Task: estimate the HSE06 result for LaMg2H7 (No. 92).
Answer: theoretical band gap 3.4 eV

Task: estimate the r²SCAN result for La6Ir2O (No. 14).
Answer: bulk modulus 54 GPa

Q: What does r²SCAN give for MgMn6P4 (No. 187)?
A: The largest atomic moment is 2.78 μB, the magnetisation is 0.00 T, the size of the spin polarisation at Fermi level is 0.00 % and the lead of parallel spins over the best other order is -29 meV per magnetic atom.

Task: estimate the r²SCAN result for LaCr4Al8 (No. 139).
Answer: formation energy -0.3 eV per atom